Al3Sc intermetallic in Pm-3m, No. 221, L1_2 structure, uniaxial compression along [110], all other stress components relaxed by r2SCAN meta-GGA (remark: past the first instability in r2SCAN) => frequency of the softest non-translational phonon mode in a small supercell under 18% compressive strain (negative values denote imaginary modes) -1.73 THz, frequency of the softest non-translational phonon mode in a small supercell under 20% compressive strain (negative values denote imaginary modes) -3.53 THz, frequency of the softest non-translational phonon mode in a small supercell under 30% compressive strain (negative values denote imaginary modes) -10.51 THz
ruthenium silicide RuSi in Pm-3m, No. 221, uniaxial deformation normal to the (100) planes, Poisson effect suppressed by r2SCAN meta-GGA (remark: run without spin, though a magnetic state lies lower at the highest stress; past the first instability in r2SCAN) => minimum phonon frequency over q-points commensurate with a small supercell at a tensile strain of 12% (excluding acoustic modes at Γ, imaginary given as negative) -2.65 THz, minimum phonon frequency over q-points commensurate with a small supercell at a tensile strain of 21% (excluding acoustic modes at Γ, imaginary given as negative) -5.42 THz, minimum phonon frequency over q-points commensurate with a small supercell at a tensile strain of 33% (excluding acoustic modes at Γ, imaginary given as negative) -6.26 THz
Ru in P6_3/mmc, No. 194, (11-22)[-1-123] shear loading, all other σ_ij = 0 by r2SCAN meta-GGA => lowest vibrational frequency of a small supercell strained 7% in shear (rigid translations removed, imaginary shown as negative) 1.42 THz
CoAl intermetallic in Pm-3m, No. 221, under [221] uniaxial tensile stress by r2SCAN meta-GGA (remark: run without spin, though a magnetic state lies lower at the highest stress) => minimum phonon frequency over q-points commensurate with a small supercell at a tensile strain of 12.5% (excluding acoustic modes at Γ, imaginary given as negative) 4.42 THz, minimum phonon frequency over q-points commensurate with a small supercell at a tensile strain of 15% (excluding acoustic modes at Γ, imaginary given as negative) 3.81 THz